Sc2Ni2Si (Immm), -2.25% biaxial strain in the (001) plane by DFT (LDA) → density of states within about 0.2 eV of the Fermi energy 0.829 states/eV per atom, ΔE vs. the undeformed cell 13.27 meV/atom, average in-plane stress (tensile positive) -6.593 GPa
Cd4LaY (F-43m), on the lattice of Mg4LaY by DFT-r2SCAN (remark: without LO-TO splitting) → highest Γ-point phonon frequency 145 1/cm
monoclinic CaGeO8SiSr3 (C2, monoclinic) by rigid-ion Morse (force field) → Hill-averaged shear modulus GH 27.54 GPa, Young's modulus (Voigt–Reuss–Hill average) 73.00 GPa, maximum zone-centre phonon frequency ω_max of the modelled cell 889.8 1/cm, formation energy referenced to the F222 phases of Sr4SiGeO8 and Ca4SiGeO8 7.408 meV/atom, Poisson's ratio (Voigt–Reuss–Hill average) 0.325, polycrystalline longitudinal sound velocity 5.109 km/s
rhombohedral C2O6SrZn (R-3, rhombohedral) by DFT-HSE06 → B0 91 GPa
tetragonal F2Fe2OPb2S2 (I4/mmm, tetragonal), at 4 GPa by DFT-r2SCAN → wavenumber of the lowest-lying optical phonon at the Brillouin zone centre (negative if imaginary) 51.10 1/cm
trigonal gallium aluminum antimonide (GaAl2Sb3) (P3m1, trigonal) by DFT-PBEsol → Hill-averaged shear modulus GH 29.49 GPa, Young's modulus (Voigt–Reuss–Hill average) 74.65 GPa, single-crystal elastic constant C11 97.58 GPa, single-crystal elastic constant C12 33.60 GPa, single-crystal elastic constant C13 28.06 GPa
Ti3MoGe2 (P4/mmm) by DFT-HSE06 (remark: doubtful: it includes the strain energy of another functional's geometry) → formation energy -0.45 eV atom⁻¹
monoclinic cesium palladium bromide (CsPdBr3) (C2/m, monoclinic), +4.5% biaxial strain in the (100) plane, other dimensions held by r2SCAN+D3(BJ)-ATM → wavenumber of the lowest-lying optical phonon at the Brillouin zone centre (negative if imaginary) 19.27 1/cm, average ε∞ 3.325, mean long-wavelength refractive index 1.823
tetragonal Ba2ClO3Sc (P4/nmm, tetragonal) by sX-LDA → computed band gap 4.71 eV
As2OSe2 (P21) by rVV10 → formation energy -0.47 eV atom⁻¹
tetragonal BaFSe2Y (P4/mmm, tetragonal), -3% biaxial strain in the (001) plane, other dimensions held by HISS → computed band gap 2.62 eV
cubic NiSn2 intermetallic (Fm-3m, cubic) by DFT (LDA) → formation energy -0.24 eV atom⁻¹